Calculated properties

HISS gives C on La's site in hexagonal La2O3 in P-3m1 (net spin 2 μB at charge -3 and 1 μB at charge -4) (remark: the same atoms are lower as another defect; such values missed their lab check) a vertical absorption energy for exciting an electron from the defect at charge -4 to the conduction band of 2.03 eV.

r2SCAN meta-GGA gives an O interstitial (O<sub>i</sub>) in HfZrO<sub>4</sub> in Pc (M<sub>tot</sub> = 0 μ_B at q = +2, M<sub>tot</sub> = 1 μ_B at q = +1, metastable state at q = +2) (remark: one charge is never the lowest (negative U); one charge would lose its carrier to a band; the host also self-traps holes; such energies were too low in their lab check) a vertical photoionization energy for hole emission from charge state +2 of 3.04 eV.

r2SCAN meta-GGA gives Ba on Hf's site next to Ta on Hf's site in monoclinic HfO2 in P21/c (net spin 1 μB at charge +2 and 0 μB at charge +1) (remark: one charge would lose its carrier to a band; the host also self-traps holes; such energies were too low in their lab check) a vertical photoionization energy for hole emission from charge state +2 of 1.10 eV.

HSE06 hybrid DFT predicts that an Ag substitutional on Zr (AgZr) in monoclinic ZrO<sub>2</sub> in P2<sub>1</sub>/c (μ<sub>tot</sub>(q = +1) = 0 μB, μ<sub>tot</sub>(q = 0) = 1 μB) (remark: the same atoms are lower as another defect; the spin is unsure; one charge is never the lowest (negative U); the host also self-traps holes; such energies were too low in their lab check) has a vertical photoionization energy for hole emission from charge state +1 of 3.00 eV.

r2SCAN meta-GGA predicts that a Sc substitutional on Y (ScY) in cubic Y<sub>2</sub>O<sub>3</sub> (6-fold O-coordinated Y site, mean distance 2.28 Å, total magnetic moment 0 μB for q = 0 and 1 μB for q = -1) (remark: such energies were too low in their lab check) has a vertical absorption energy for exciting an electron from the defect at charge -1 to the conduction band of 1.32 eV.

HSE06 hybrid DFT gives a C–Cl defect pair (CSi–ClC) in 4H-SiC in P6<sub>3</sub>mc (hk configuration, C(h) and Si(k) sites, total magnetic moment 1 μ_B for q = 0 and 0 μ_B for q = -1) (remark: the same atoms are lower as another defect; depends on the cell's size; such energies were too low in their lab check) a vertical absorption energy for exciting an electron from the defect at charge -1 to the conduction band of 0.78 eV and an E<sub>em</sub>^vert (h⁺ capture, initial q = -1) of 2.36 eV.

HISS gives a F–H defect pair (F<sub>O</sub>–H<sub>i</sub>) in low quartz (SiO<sub>2</sub>) (M<sub>tot</sub> = 0 μ_B at q = +2, M<sub>tot</sub> = 1 μ_B at q = +1, metastable state at q = +1) (remark: one charge is never the lowest (negative U); the pair isn't bound at some charges; such values missed their lab check) a vertical absorption energy for exciting an electron from the defect at charge +1 to the conduction band of 6.50 eV and an E<sub>em</sub>^vert (h⁺ capture, initial q = +1) of 2.48 eV.

r2SCAN meta-GGA predicts that a N substitutional on O (NO) in cubic In<sub>2</sub>O<sub>3</sub> (μ<sub>tot</sub>(q = +5) = 0 μB, μ<sub>tot</sub>(q = +4) = 1 μB) (remark: it has rearranged away from the named sites; an unsure charge correction; one charge would lose its carrier to a band; the same atoms are lower as another defect; the host also self-traps holes; such energies were too low in their lab check) has a vertical photoionization energy for hole emission from charge state +5 of 0.61 eV.

HSE06 hybrid DFT gives an Os substitutional on Ti (OsTi) in tetragonal SrTiO<sub>3</sub> in I4/mcm (μ<sub>tot</sub>(q = -1) = 1 μB, μ<sub>tot</sub>(q = -2) = 0 μB) (remark: depends on the cell's size; may include a distortion of the host itself; such energies were too low in their lab check) a vertical absorption energy for exciting an electron from the defect at charge -2 to the conduction band of 0.87 eV and an E<sub>em</sub>^vert (h⁺ capture, initial q = -2) of 2.49 eV.

r2SCAN meta-GGA gives interstitial N next to interstitial O in diamond cubic Si in Fd-3m (net spin 0 μB at charge +1 and 1 μB at charge 0) (remark: one charge is never the lowest (negative U); such energies were too low in their lab check) a vertical absorption energy for exciting an electron from the defect at charge 0 to the conduction band of 0.71 eV and an E<sub>em</sub>^vert (h⁺ capture, initial q = 0) of 0.06 eV.

HSE06 hybrid DFT gives an Al interstitial (Al<sub>i</sub>) in alpha-Al<sub>2</sub>O<sub>3</sub> (M<sub>tot</sub> = 1 μ_B at q = 0, M<sub>tot</sub> = 0 μ_B at q = -1, metastable state at q = -1) (remark: a lower electronic state was found; such energies were too low in their lab check) a vertical absorption energy for exciting an electron from the defect at charge -1 to the conduction band of 2.16 eV and an E<sub>em</sub>^vert (h⁺ capture, initial q = -1) of 5.96 eV.

HISS gives O on N's site next to interstitial H in wurtzite GaN in P63mc (net spin 1 μB at charge +1 and 0 μB at charge 0, in a metastable form at charge 0) (remark: one charge is never the lowest (negative U); the pair isn't bound at some charges; such values missed their lab check) a vertical absorption energy for exciting an electron from the defect at charge 0 to the conduction band of 1.70 eV and an E<sub>em</sub>^vert (h⁺ capture, initial q = 0) of 2.36 eV.

HSE06 hybrid DFT predicts that an Au substitutional on Ge (AuGe) in rutile GeO<sub>2</sub> in P4<sub>2</sub>/mnm (μ<sub>tot</sub>(q = 0) = 1 μB, μ<sub>tot</sub>(q = -1) = 2 μB) (remark: such energies were too low in their lab check) has a vertical absorption energy for exciting an electron from the defect at charge -1 to the conduction band of 2.23 eV and an E<sub>em</sub>^vert (h⁺ capture, initial q = -1) of 1.54 eV.

HSE06 hybrid DFT predicts that Li on Ga's site next to a vacancy of O in β-Ga2O3 in C2/m (on the O site with 3 Ga neighbours at a mean 1.91 Å and the Ga site with 6 O neighbours at a mean 2.00 Å, net spin 1 μB at charge -1 and 0 μB at charge -2, in a metastable form at charge -2) (remark: one charge is never the lowest (negative U); such energies were too low in their lab check) has a vertical absorption energy for exciting an electron from the defect at charge -2 to the conduction band of 2.55 eV.

HSE06 hybrid DFT gives a S–vacancy defect pair (SO–VO) in zincite (ZnO) (M<sub>tot</sub> = 0 μ_B at q = +2, M<sub>tot</sub> = 1 μ_B at q = +1, metastable state at q = +1) (remark: one charge is never the lowest (negative U); such energies were too low in their lab check) a vertical absorption energy for exciting an electron from the defect at charge +1 to the conduction band of 1.87 eV and an E<sub>em</sub>^vert (h⁺ capture, initial q = +1) of 0.67 eV.

HISS predicts that a B-on-N antisite (BN) in hexagonal BN (μ<sub>tot</sub>(q = -1) = 1 μB, μ<sub>tot</sub>(q = -2) = 0 μB) (remark: such values missed their lab check) has a vertical absorption energy for exciting an electron from the defect at charge -2 to the conduction band of 2.27 eV and an E<sub>em</sub>^vert (h⁺ capture, initial q = -2) of 3.99 eV.